LaNbO4 (space group I41/a), W on Nb's site, in the growth that favours it most; r2SCAN with HSE06 band edges; formation energy with Fermi level at valence band top (charge +1): -3.78 eV; formation energy with Fermi level at valence band top (charge 0): 0.71 eV; formation energy with Fermi level at valence band top (charge -1): 5.97 eV
DyNbO4 (space group I41/a), Ti on Nb's site, in the growth that favours it most; r2SCAN with HSE06 band edges (remark: further charges may be stable); formation energy with Fermi level at valence band top (charge -1): 2.73 eV
KNaNdTaO5 (space group P4/nmm), Mn_Ta defect, in the growth that favours it most; r2SCAN with HSE06 band edges (remark: further charges may be stable); formation energy with Fermi level at valence band top (charge +1): -0.64 eV; formation energy with Fermi level at valence band top (charge 0): 0.59 eV
AgPO3 (space group P21/c), Ca on Ag's site, in the growth that favours it most; r2SCAN with HSE06 band edges; formation energy with Fermi level at valence band top (charge +1): -0.30 eV
ordered BeTe0.75Se0.25 (space group P-4m2), Te_i defect, in the growth that favours it most; r2SCAN with HSE06 band edges; formation energy with Fermi level at valence band top (charge 0): 2.97 eV; formation energy with Fermi level at valence band top (charge -2): 7.24 eV
monoclinic ZrO2 (space group P21/c), interstitial O, in the growth that favours it most; r2SCAN with HSE06 band edges; formation energy with Fermi level at valence band top (charge +2): 0.65 eV; formation energy with Fermi level at valence band top (charge 0): 2.56 eV
scheelite strontium tungstate (space group I4_1/a), Nb_W defect, in the growth that favours it most; r2SCAN with HSE06 band edges (remark: further charges may be stable); formation energy with Fermi level at valence band top (charge 0): 1.73 eV; formation energy with Fermi level at valence band top (charge -1): 3.51 eV
ordered Na0.5Li0.5BNH5 (space group P-1), C_N defect, site 2i at 0.49 0.22 0.12, in equilibrium with the phases into which the crystal would decompose; r2SCAN with HSE06 band edges; formation energy with Fermi level at valence band top (charge +1): -0.75 eV